| compound | case | theory | remark | favoured charge state with the Fermi level at the valence band edge of orthorhombic HfO₂ [e] | stable charge state (EF at CBM of orthorhombic HfO₂) [e] |
|---|---|---|---|---|---|
| H_i near the o-HfO₂(100)/a-Al₂O₃ interface | at a depth of 6.3 Å inside orthorhombic HfO₂ measured from interface 2, with 1 O bond(s) in the +1 charge state and 2 Hf bond(s) in the -1 charge state | HISS | one site in one model; shallow levels aren't counted; its depth differs with its charge | 1 | -1 |
| an O vacancy near the interface of orthorhombic HfO2(100) on amorphous SiO2 | 1.8 Å into the orthorhombic HfO2 from interface 2, at a site bonded to 3 Hf | HISS | one site in one model; shallow levels aren't counted | 2 | -2 |